First-principles data

r²SCAN on HSE06 geometries run on diamond cubic silicon, substitutional Ir (IrSi), charge 0, spin 1/2, about C3v symmetry, nucleus: Si with 4 Si at 2.35 to 2.36 Å, 3.95 Å from the atom with the most spin, mean of 3 alike finished: integrated spin magnetization in the atom's Voronoi volume = 0.045 electrons
hybrid DFT (HSE06) run on α-quartz SiO2 (P3221), Cr on Si's site, charge +1, spin 1/2, about C2 symmetry, nucleus: Si with 4 O at 1.59 to 1.67 Å, 3.17 Å from the atom with the most spin, mean of 2 alike finished: integrated spin magnetization in the atom's Voronoi volume = 0.003 electrons, l = 1 component of the spin population in the atom's PAW sphere = 0.001 electrons, d-projected spin magnetization within the atom's PAW sphere = 0.001 electrons